{"compound": "zinc metagermanate ilmenite", "method": "DFT (r2SCAN)", "elastic constant (C15) [GPa]": -4.0}
{"compound": "CaCr2P4O14", "space_group": "P1", "method": "r2SCAN+U", "elastic constant (C45) [GPa]": -3.4, "elastic constant (C46) [GPa]": 8.7, "elastic constant (C56) [GPa]": -3.4}